First-principles data

DFT-PBEsol run on SrHfRu4Si4 in C2/m finished: shortest interatomic distance = 2.303 Å
DFT-PBEsol run on (010)-oriented SrSnO2 surface in P2_1/m, 8.9 Å film finished: γ_surf = 0.5 J/m²
DFT (LDA) run on Sb2BiBrI2 in P2_1 (remark: doubtful: it includes the strain energy of another functional's geometry) finished: enthalpy of formation = -0.3 eV/atom
PBE+D3(BJ) run on NbSe2 in P6_3/mmc, two-dimensional (2D) nanosheet, 3 layers finished: average distance from each atom to its closest neighbor = 2.594 Å, geometric thickness (center to center of the outermost atoms) = 15.63 Å, average layer spacing d_avg = 6.124 Å
DFT-PBE run on C16 Zr2Ni in I4/mcm finished: lattice constant a = 6.503 Å, c-axis lattice parameter = 5.234 Å, ρ = 7.235 g/cc, average distance from each atom to its closest neighbor = 2.715 Å, shortest interatomic distance = 2.617 Å [lab value: a = 6.49, c = 5.252 Å, density 7.234 g/cm³ (single crystal, 293 K)]
r²SCAN+D4 run on Ga2NP in P3m1, (11-20) surface, 3.5 Å film finished: electron affinity (EA) = 3.1 eV
DFT-PBE run on Ti2PdZn in P4/mmm, (110) surface, 9.0 Å film (remark: doubtful: it includes the strain energy of another functional's geometry) finished: γ_surf = 1.5 J/m²
DFT-PBEsol run on TaSi3C4 in P3m1 finished: lattice constant a = 3.145 Å, c-axis lattice parameter = 10.54 Å, ρ = 5.761 g/cc, average distance from each atom to its closest neighbor = 1.916 Å, shortest interatomic distance = 1.886 Å